Calculated properties

| compound | space group | method | remark | result |
|---|---|---|---|---|
| Pd | Fm-3m | r²SCAN | - | average self-force constant of Pd 135 N/m |
| AgBiSnS3 | P21/m, monoclinic | r²SCAN with spin–orbit coupling | The undoped crystal's own electrons and holes change the coefficient by 10 μV/K or more up to 10¹⁸ per cm³ at 900 K, and the second set's often at heavier doping and lower temperature too. Those values hang on the gap, and on giving electrons and holes the same relaxation time. r2SCAN usually makes a gap too narrow. HSE06 gives these bands a gap of 1.23 eV | intrinsic electrical conductivity divided by the relaxation time at 600 K 0.0011 ×10¹⁸ per Ω m s; intrinsic electrical conductivity divided by the relaxation time at 900 K 0.041 ×10¹⁸ per Ω m s |